Simulation summary

| Compound | Method | Shortest center-to-ligand Zn-F distance [Å] | Longest center-to-ligand Zn-F distance [Å] | Intrinsic atomic orbital partial charge on the central zinc [e] | Bader charge of the central Zn atom [e] | Central atom–central atom distance [Å] |
|---|---|---|---|---|---|---|
| gaseous [ZnF2]2 | PBE0-D3(BJ) | 1.739 | 1.918 | 1.57 | 1.44 | 2.911 |